Computed values

DFT (LDA) gives the (110) surface of Ti2MoNi (P4/mmm) (4.4 Å film) (remark: doubtful: it includes the strain energy of another functional's geometry) a surface energy of 2.33 J/m².
DFT-PBEsol predicts that BaRuO₃ (barium ruthenate) (Imma, no. 74) has a density of 7.559 g/cm³, a mean distance to the nearest neighbour of 2.151 Å, a lattice constant a of 5.629 Å, a lattice constant b of 7.946 Å, a lattice constant c of 5.627 Å and a mean distance from Ba to its 8 nearest neighbours of 2.809 Å.
TM predicts that LaFe₅Al₇ (C2, no. 5) has a density of states within about 0.4 eV of the Fermi level of 0.625 states/eV per atom, a spin polarisation near the Fermi level of -18.77 % and a largest spin moment on one atom of 2.147 μB.
hybrid DFT (HSE06) gives a neutral missing Cr atom (V_Cr) in ScTaCr₄ (F4̄3m, no. 216) (24-site supercell, all Δμ = 0 relative to the elemental phases) (remark: doubtful: it includes the strain energy of another functional's geometry) a defect formation energy of 3.12 eV.
DFT (r2SCAN) gives the Cd₂ZnS₂Te (100) surface (Imm2, no. 44) (film 8.3 angstroms in thickness) an ionization potential of 5.75 eV.
PET-OMAD-S (machine-learned potential) gives the Cs₂SrZn₂Se₄ (010) surface (C2/m, no. 12) (film 6.3 angstroms in thickness) a surface energy of 0.49 J/m².
DFT-PBEsol predicts that the RhCo₄Pt₃ (010) surface (C2/m, no. 12) (film 6.6 angstroms in thickness) has a work function of 4.84 eV.
DFT-PBEsol gives the ScNiCu (100) surface (Cmcm, no. 63) (film 7.9 angstroms in thickness) a work function of 4.10 eV.
PET-OMat-S (machine-learned potential) predicts that MoCoNi₂Si₅ (Imm2, no. 44) has an energy of formation of -0.30 eV per atom.
r2SCAN+rVV10 gives Al₃As₂Sb (Pmn2₁, no. 31) a mean electron mass of 0.33 electron masses.
DFT-PBEsol gives a neutral missing Te atom (V_Te) (site 3 of 3) in Pd₃AuTe₈ (C2/m, no. 12) (36-site supercell, all Δμ = 0 relative to the elemental phases) a defect formation energy of 1.48 eV.
DFT (r2SCAN) gives Ti3WRu2 (P4/mmm) a lattice constant a of 3.081 Å, a lattice constant c of 9.415 Å, a density of 9.839 g/cm³, a mean distance to the nearest neighbour of 2.674 Å and a shortest distance between two atoms of 2.657 Å.
DFT-PBEsol predicts that a neutral missing U atom (V_U) in USbTe (P4/nmm, no. 129) (simulation box of 24 atoms) has a density of states within about 0.4 eV of the Fermi level of 1.986 states/eV per atom, a spin polarisation near the Fermi level of 82.37 % and a largest spin moment on one atom of 2.094 μB.
BLYP gives the (001) surface of RhNbO4 (P2/c) (12.8 Å film) an ionization potential of 5.58 eV.
HISS predicts that the Sc₆ZnSe₅ (010) surface (C2/m, no. 12) (film 5.7 angstroms in thickness) has a work function of 2.99 eV.
DFT (r2SCAN) gives the (100) surface of Np2Ni2In (P4/mbm) (7.0 Å film) (remark: not the ground state) a density of states within about 0.2 eV of the Fermi level of 0.861 states/eV per atom, a spin polarisation near the Fermi level of 30.85 % and a largest spin moment on one atom of 3.989 μB.
DFT (r2SCAN) predicts that the NiBiTe (112̄0) surface (P3m1, no. 156) (film 8.0 angstroms in thickness) has a mean distance to the nearest neighbour of 2.507 Å, a distance between the film's outermost nuclei of 6.348 Å and a shortest distance between two atoms of 2.428 Å.
r2SCAN+rVV10 predicts that Ti-site Mo (Mo_Ti) (site 2 of 2) in La₄Ti₃O₁₂ (R3̄, no. 148) (1 of 6 replaced) (remark: doubtful: differences from other cells or methods may come from unequal k-meshes, smearings or other settings) has a largest spin moment on one atom of 1.033 μB.
N12 predicts that Zr-site Sc (Sc_Zr) in Zr₃Au₂Al (Fd3̄m, no. 227) (1 of 12 replaced) has a substitution energy of -0.30 eV.
hybrid DFT (HSE06) gives Mg-site Be (Be_Mg) in wurtzite magnesium telluride (6.25% Be doping) a theoretical widest gap near the Fermi level of 3.300 eV and a theoretical gap between filled and empty levels of 3.300 eV. When undoped MgTe (β, wurtzite, P63mc) is measured, the band gap is 3.49 eV (direct).
GAM predicts that the Nb₅Cu (110) surface (P4/mmm, no. 123) (film 4.7 angstroms in thickness) has a work function of 4.25 eV.
DFT (r2SCAN) gives Sn₂Si₄CGe₅ (R3, no. 146) a lattice constant a of 6.717 Å and a lattice constant c of 19.49 Å.
DFT-PBEsol gives the Pd₂AuSn₄ (101̄1) surface (R3̄m, no. 166) (film 3.7 angstroms in thickness) a work function of 4.33 eV.
DFT (LDA) predicts that the Pd₂Au₃Sn₂ (100) surface (C2/m, no. 12) (film 13.8 angstroms in thickness) (remark: doubtful: it includes the strain energy of another functional's geometry) has a surface energy of 1.23 J/m².
PET-OMat-S (machine-learned potential) predicts that the Mg₅In (101̄0) surface (R32, no. 155) (film 9.5 angstroms in thickness) has a surface energy of 0.64 J/m².
B3LYP predicts that Ga2Al3BSb4As2 (Cm) (remark: doubtful: it includes the strain energy of another functional's geometry) has an energy of mixing from Ga2Al3BAs6 and Ga2Al3BSb6 in the Cm structure of 29.44 meV/atom.
DFT (LDA) predicts that a neutral Ga interstitial (Gaᵢ) in In₅GaP₂Sb₄ (Pmm2, no. 25) (24-site supercell, all Δμ = 0 relative to the elemental phases) (remark: doubtful: it includes the strain energy of another functional's geometry) has a defect formation energy of 0.90 eV.
r2SCAN+D3(BJ)-ATM gives a neutral missing Br atom (V_Br) (4-fold site) in CsSn₂Br₅ (Fmmm, no. 69) (simulation box of 32 atoms) (remark: doubtful: the moment doesn't fit the electron count, so bands are partly filled on this k-mesh) a net spin moment of the cell of 0.667 μB and a largest spin moment on one atom of 0.096 μB.
DFT (r2SCAN) gives the (100) surface of NdZnAsO (P4/nmm) (4.0 Å film) (remark: doubtful: the cells may be in different spin or electronic states, so their differences needn't come from the stated change) a net moment of 0.75 μB per atom.
DFT-PBEsol predicts that Te substituting for Br in a sheet of NbS2Br2 (1 in 12) has a substitution energy of 1.99 eV.
HISS gives the (10-10) surface of V2GaC (P63/mmc) (10.0 Å film) a theoretical band gap of 0.00 eV.
DFT (r2SCAN) predicts that ordered AgCNTe₀.₇₅S₀.₂₅ (Pm, no. 6) has a hole mass (harmonic mean over directions) of 0.530 m_e and an energy of mixing from AgCNS and AgCNTe in the Pnnm structure of 8.502 meV/atom.